DFT results

Crystal  Case  Theory  Remark  Result
[Ba(HO2)(OH)(H2O)6](aq)  distorted dodecahedral, singlet, ligand bound by 1 O, protonated at O; ligand, in any protonation state: peroxide  B3LYP-D4/C-PCM with no outer waters  -  O-H bond length of the most positive H 0.970 Å; zero-point energy 437.9 kJ/mol; coordination number of Ba 8
a-In–Ga–Zn–O with cation ratio In:Ga:Zn = 5:1:3  O atom (bonded to 2 In and 1 Zn; 2.81 Å from the defect) at interstitial H (charge -1; as H on metal; nearest metals In at 2.0 Å, In at 2.0 Å, Zn at 2.4 Å, Zn at 2.8 Å and In at 3.6 Å)  r2SCAN  not checked against measurements; a learned potential made the glass; usually not the lowest form at this charge; without the cell's charged background, about 0.2 eV higher per unit of positive charge; with the core hole its sign may differ  initial-state O 1s binding-energy shift (relative to its element's mean in the defect-free film) -0.51 eV; initial-state O 1s binding-energy shift (relative to the same atom without the defect) 0.05 eV